First-principles data

formula & space group & functional & pressure dependence ∂ν$_{i}$/∂P of the highest-frequency vibration [cm-1/GPa] & mode gamma of the highest-energy phonon & lowest mode Grüneisen constant from 50 cm-1 upwards & B [GPa] \\
\hline
Ba1 Ni1 Sn3 & I4mm & r²SCAN & 7.3 & 2.35 & 1.2 & 62 \\